Simulation summary

triclinic C16H15NO3 (No. 2) by r²SCAN+rVV10 -> N-site Vzz -10.9 ×10²¹ V/m², (Vxx − Vyy)/Vzz at the N site 0.06, magnitude of the N quadrupole coupling constant 5.41 MHz, position of the highest-frequency peak in the nitrogen NQR spectrum 4.14 MHz
rhombohedral BaSr7CoFe7O24 (No. 160) by r²SCAN+U -> Ba-site Vzz -0.12 ×10²¹ V/m², (Vxx − Vyy)/Vzz at the Ba site 0.00, magnitude of the Ba quadrupole coupling constant 0.704 MHz, position of the highest-frequency peak in the barium NQR spectrum 0.352 MHz, Co-site Vzz -19.1 ×10²¹ V/m², (Vxx − Vyy)/Vzz at the Co site 0.00